* wurtzite CdSe (P63mc), interstitial Pd: r2SCAN+rVV10 closest palladium–selenium distance, charge state +2 2.75 Å, closest palladium–selenium distance, charge state +1 2.52 Å